Simulation summary

mBEEF predicts that trigonal HfZr3Pb2As2 in #164 (P-3m1 ordering, 0% unlike pairs) (remark: doubtful: it includes the strain energy of another functional's geometry) has an energy relative to the P3m1 ordering of 1.133 meV per atom.
HSE06 predicts that tetragonal Fe3GeO4 in #121 (external pressure of 1.5 GPa) (remark: not the ground state) has an atomic volume of 12.8 Å³/atom.
TM predicts that α-Co in #194 (-2.4% [1-100] uniaxial strain, lateral dimensions fixed) has a magnetic moment per atom of 1.59 μB per atom. Experiment gives unstrained Co (hcp, P63/mmc) a saturation moment per atom of 1.7 μB.
r2SCAN predicts that monoclinic Li2NiBr5 in #8 (-1.6% biaxial strain parallel to (010)) has a calculated E_gap of 0.41 eV.
r2SCAN predicts that Ag4CuNiSn2 in Pm (+1% uniaxial strain along [100]) has an atomic volume of 17.1 Å³/atom.
HSE06 predicts that RhCo3Ni2Al6 in I4/mmm (remark: doubtful) has a ΔHf of -0.77 eV atom⁻¹.
optB88-vdW gives monoclinic WNi2 in #12 (remark: doubtful: it includes the strain energy of another functional's geometry) a ΔHf of 0.00 eV atom⁻¹.
r2SCAN predicts that hexagonal Hf4MoN3 in #194 has a ΔHf of -1.43 eV atom⁻¹.
PBEsol gives ScTaMo4 in C2/m a density of states within about 0.2 eV of the Fermi energy of 0.732 states/eV per atom.
BEEF-vdW predicts that body-centered cubic Nb (-3% [001] uniaxial strain, lateral dimensions fixed) has a calculated E_gap of 0.00 eV. Experimentally, unstrained Nb (Im-3m) has a band gap of 0 eV (a metal, no gap).
PBEsol predicts that Ti2Co3Al2 in R3m has a ΔHf of -0.15 eV atom⁻¹.
SevenNet-l3i5 (machine-learned potential) predicts that cubic MnAu3 in #221 (remark: not the ground state) has a Voigt–Reuss–Hill shear modulus of 22.31 GPa, a Hill-averaged Young's modulus of 63.31 GPa, an elastic stiffness constant C11 of 154.8 GPa, an elastic stiffness constant C12 of 116.9 GPa, an elastic stiffness constant C44 of 24.89 GPa and a νH of 0.419.